With DD-RSH-CAM, we obtain for Si24H56BiI9N4 (P-1) a theoretical VBM–CBM gap of 4.08 eV.
Calculations on ordered Ga0.25In0.25Al0.5N (C2/m, monoclinic) (+0.75% uniaxial strain along [001]) with hybrid DFT (HSE06) yield a lattice constant a of 9.974 Å, a unit cell dimension b of 2.985 Å, a unit-cell parameter c of 5.261 Å, a D_calc of 6.336 g/cm^3, a mean distance to the closest neighbouring atom of 2.055 Å and a shortest Al–neighbor distance in the first coordination shell of 2.008 Å.
With rMS-RPBEl, we obtain for Ag2Al (Cmmm) (-1% uniaxial strain along [010]) a density of states within about 0.2 eV of the Fermi energy of 0.256 states/eV per atom.
Calculations on Cu2NiPd9 (P4/mmm, tetragonal) with PET-OMat-S (machine-learned potential) yield a softest optical mode frequency at q = 0 (negative if unstable) of 69.71 1/cm.
Calculations on PbAl2BaO6 (R-3, rhombohedral) with MACE-MPA-0+D3(BJ) (machine-learned potential) yield an atomic volume of 15.1 A^3/atom.
With DFT (LDA), we obtain for NiKO6I (P312, trigonal) (+1.2% uniaxial strain along [0001]) an atomic volume of 14.0 A^3/atom.
Calculations on TaZr5 (P-62m, hexagonal) with DFT-PBEsol (remark: doubtful: the cell is unstable against strain in DFT) yield an elastic constant C11 of -31.87 GPa, an elastic constant C12 of 262.3 GPa, an elastic constant C13 of 88.22 GPa, an elastic constant C33 of 188.8 GPa and an elastic constant C44 of 11.36 GPa.
With rVV10, we obtain for C16H22Br6F2As2Sn (P-1, triclinic) (remark: without LO-TO splitting) a top zone-centre optical mode of 3126 1/cm.